HSE06 hybrid DFT gives interstitial F next to interstitial O in 4H-SiC [P63mc] (4H polytype, charge 0, spin 1/2, about Cs symmetry, nucleus: C with 4 Si at 1.89 to 1.91 Å, 2.79 Å from the atom with the most spin) (remark: this charge is never the stable one) a smallest-magnitude principal value of the ¹³C hyperfine tensor of 54.3 MHz, a ¹³C hyperfine tensor eigenvalue with the second-largest absolute value of 54.5 MHz, a ¹³C hyperfine principal value Azz (largest in magnitude) of 79.8 MHz and a part of the ¹³C hyperfine constant a_iso due to core-electron spin polarization of -8.10 MHz.

HSE06 hybrid DFT gives Cu at a substitutional site (Cu_C) in cubic diamond (C) (charge 0, spin 3/2, about Td symmetry, nucleus: C with 4 C at 1.50 to 1.55 Å, 2.56 Å from the atom with the most spin, mean of 12 alike) a smallest-magnitude principal value of the ¹³C hyperfine tensor of -1.92 MHz, a ¹³C hyperfine tensor eigenvalue with the second-largest absolute value of -4.16 MHz, a ¹³C hyperfine principal value Azz (largest in magnitude) of -4.91 MHz and a part of the ¹³C hyperfine constant a_iso due to core-electron spin polarization of 0.06 MHz.